First-principles data

RPBE on r²SCAN geometries run on molybdenum mononitride [#62], Ni in solid solution, rich limits from the elemental reference phases or the onset of spontaneous vacancy formation, neglecting secondary compound phases (remark: the same calculation in r2SCAN missed its lab check; the perfect host can distort, which makes this less sure; this route is in doubt) finished: equilibrium Ea for Mo-vacancy-assisted diffusion from the ground-state site, Mo-rich = 2.39 eV, equilibrium activation energy for diffusion by the Mo vacancy mechanism, relative to its most stable site (N-rich limit) = 1.95 eV
PBEsol on r²SCAN geometries run on rhodium aluminide [#221], gallium on a rhodium site at an antiphase domain boundary lying on (110), fault vector 1/2[1-11], slid laterally off the ideal configuration (remark: not checked against measurements) finished: ΔE_seg (site adjacent to the fault plane, nearest position, negative = segregation favored) = -1.368 eV
ωB97M-V//ωB97X-D3(BJ) run on gaseous GaCl3(SMe2), name: trichloro(dimethyl sulfide)gallium finished: S 3p component of the MO emptied upon vertical ionization = 54 %, Cl 3p component of the MO emptied upon vertical ionization = 35 %, H 1s component of the MO emptied upon vertical ionization = 7 %, root-mean-square radius of the orbital emptied on vertical ionisation = 2.3 Å
PBE0-D3(BJ)//ωB97X-D3(BJ) run on the gas-phase dissociative electron attachment e⁻ + AlFCl → AlF + Cl⁻ (remark: not checked against measurements) finished: thermochemical reaction threshold ΔE(0 K) = -0.52 eV